Simulation summary

LiSr₂(CN₂)Br₃ (Fd3̄m, cubic), Sr antisite on the Li site | r2SCAN with HSE06 band edges (remark: further charges may be stable) | zero-phonon line (ZPL) for hole capture at q = 0 4.48 eV | structural relaxation energy after a defect of charge 0 captures a hole 0.80 eV | average phonon energy ⟨ħω⟩ for hole trapping at a defect of charge 0 27 meV | lower-bound Huang-Rhys factor for capture of a hole by the defect with charge 0 30.1 | classical NMP hole-capture barrier (initial charge state 0) 4.25 eV | photoluminescence peak energy for radiative recombination of a valence-band hole with the defect in charge state 0 3.68 eV
β-beryllia, H at an interstitial site | r2SCAN with HSE06 band edges | zero-phonon line (ZPL) for hole capture at q = -1 5.08 eV | structural relaxation energy after a defect of charge -1 captures a hole 2.28 eV | photoluminescence peak energy for radiative recombination of a valence-band hole with the defect in charge state -1 2.80 eV | PL FWHM (300 K, hole capture, initial charge -1) 1.09 eV
Hf₂N₂S (Immm, orthorhombic), vacancy on the S sublattice | r2SCAN with HSE06 band edges | zero-phonon line (ZPL) for hole capture at q = 0 1.91 eV | structural relaxation energy after a defect of charge 0 captures a hole 0.48 eV | average phonon energy ⟨ħω⟩ for hole trapping at a defect of charge 0 40 meV | lower-bound Huang-Rhys factor for capture of a hole by the defect with charge 0 11.9 | classical NMP hole-capture barrier (initial charge state 0) 1.08 eV | photoluminescence peak energy for radiative recombination of a valence-band hole with the defect in charge state 0 1.44 eV
K₂LiAlP₂ (Ibam, orthorhombic), Co at the Li position | r2SCAN with HSE06 band edges (remark: further charges may be stable) | ZPL energy for electron capture by the +1 charge state 1.73 eV | E_rel (e⁻ capture at q = +1) 0.47 eV | mean phonon energy of the q → q − 1 electron-capture transition with q = +1 20 meV | S (Huang–Rhys, lower bound) for e⁻ capture at q = +1 24.0 | classical electron capture barrier for charge state +1 0.84 eV | emission maximum assuming radiative electron capture by a center of charge +1 1.26 eV